1. bilayer of HfSSe (Se-Hf-S from the bottom) on GaSe midway between AbbA BaC and AbbA CbA stacking, stacking listed bottom to top, anions in uppercase, layers strained to a common in-plane lattice constant: rev-vdW-DF2 (remark: not checked against measurements; sensitive to the choice of valence shells) stacking energy relative to AbbA BaC 6.93 meV per unit cell, interlayer spacing d (between the facing atomic planes) 3.259 Å
2. an antiparallel bilayer of CdI2-type ZnCl2 on GaS midway between AbbA BaC and AbbA CbA stacking, sites lettered from the bottom, anions in capitals, strained to a common lattice: HSE06-D3(BJ) on r2SCAN+rVV10 geometries (remark: not checked against measurements; sensitive to the layer spacing, which this method didn't relax) stacking energy relative to AbbA BaC 12.50 meV per unit cell